First-principles data

TaSe2 (space group P-6m2) by r2SCAN+rVV10 → rms displacement along one axis at 298 K (Ta) 0.077 Å, rms displacement along one axis at 298 K (Se) 0.082 Å